Formula & Case & Method & Remark & Result \\
\hline
clean Si(001)-(2×1) capped with a single atomic layer of As & neutral Sb atom on Si's site, 2.36 nm² cell & r2SCAN+rVV10 & this method missed its lab check & segregation energy from the ninth atomic layer to the second atomic layer (negative if favourable) -0.30 eV; segregation energy from the ninth atomic layer to the third atomic layer (between the dimer rows) (negative if favourable) -0.11 eV; segregation energy from the ninth atomic layer to the fourth atomic layer (between the dimer rows) (negative if favourable) -0.10 eV; segregation energy from the ninth atomic layer to the fourth atomic layer (under a dimer row) (negative if favourable) 0.16 eV; segregation energy from the ninth atomic layer to the sixth atomic layer (negative if favourable) 0.01 eV \\
biaxially strained (−3.0%) clean Ge(001)-(2×1) & neutral Pb atom on Ge's site, 1.20 nm² cell & rev-vdW-DF2//r2SCAN+rVV10 & r2SCAN+rVV10 missed its lab check; includes a rearrangement of the surface & segregation energy from the ninth atomic layer to the second atomic layer (negative if favourable) -0.68 eV; segregation energy from the ninth atomic layer to the third atomic layer (under a dimer row) (negative if favourable) -0.40 eV; segregation energy from the ninth atomic layer to the fourth atomic layer (under a dimer row) (negative if favourable) -0.14 eV \\
clean Si(001)-2×1, with its top layer of P & neutral Pb atom on Si's site, 2.36 nm² cell & RPBE//r2SCAN+rVV10 & r2SCAN+rVV10 missed its lab check & segregation energy from the ninth atomic layer to the second atomic layer (negative if favourable) -0.78 eV; segregation energy from the ninth atomic layer to the third atomic layer (between the dimer rows) (negative if favourable) -0.60 eV; segregation energy from the ninth atomic layer to the fourth atomic layer (between the dimer rows) (negative if favourable) -0.42 eV; segregation energy from the ninth atomic layer to the fourth atomic layer (under a dimer row) (negative if favourable) 0.32 eV; segregation energy from the ninth atomic layer to the sixth atomic layer (negative if favourable) -0.02 eV \\
clean diamond(001)-2×1 & neutral S atom on C's site, 1.01 nm² cell & rev-vdW-DF2//r2SCAN+rVV10 & r2SCAN+rVV10 missed its lab check; a carrier lies partly on the slab's underside; a structure isn't fully relaxed; its electronic state is in doubt; the reference's carrier lies at the surface, so it depends on that one's depth & segregation energy from the ninth atomic layer to the second atomic layer (negative if favourable) -5.49 eV \\